{"compound": "added Fe atom in a-SiCN:H (H content 39 at.%)", "system": "in the +1 charge state, mean over the most stable site of each cell", "method": "r²SCAN", "remark": "the glass is a bond-switching model", "Bader charge of Fe [e]": 0.74, "net spin moment [μB]": 3}
{"compound": "Mo2C (dimolybdenum carbide)", "space_group": "#60", "system": "vacancy-mediated Fe diffusion, replacing molybdenum, paired with a molybdenum vacancy, with a < c < b", "method": "r²SCAN", "Bader charge of Fe (in the lowest state) [e]": 0.65, "magnetic moment of Fe (in the lowest state) [μB]": 2.55, "relaxation volume (in the lowest state) [Å³]": -7.1, "shortest Fe-C distance (in the lowest state) [Å]": 1.99}
{"compound": "WC (tungsten carbide)", "space_group": "#187", "system": "vacancy-mediated Fe diffusion, C-site substitutional–vacancy pair, vacancy also on the C site", "method": "r²SCAN", "Bader charge of Fe (at the transition state) [e]": -0.63, "magnetic moment of Fe (at the transition state) [μB]": 0.78, "relaxation volume (at the transition state) [Å³]": 9.8, "shortest Fe-C distance (at the transition state) [Å]": 2.07, "shortest Fe-W distance (at the transition state) [Å]": 2.23}
{"compound": "Ti3SiC2", "space_group": "P63/mmc", "system": "Fe migration by the vacancy mechanism, on Si's site, paired with a vacancy of Si", "method": "r²SCAN", "Bader charge of Fe (in the lowest state) [e]": -0.56, "magnetic moment of Fe (in the lowest state) [μB]": 2.63, "relaxation volume (in the lowest state) [Å³]": 2.6, "shortest Fe-Ti distance (in the lowest state) [Å]": 2.73, "shortest Fe-Si distance (in the lowest state) [Å]": 2.78}
{"compound": "CoSi2", "space_group": "Fm-3m", "system": "Fe migration by the interstitial mechanism", "method": "r²SCAN", "Bader charge of Fe (at the transition state) [e]": -0.15, "magnetic moment of Fe (at the transition state) [μB]": 1.99, "relaxation volume (at the transition state) [Å³]": 11.0, "shortest Fe-Si distance (at the transition state) [Å]": 2.22, "shortest Fe-Co distance (at the transition state) [Å]": 2.83}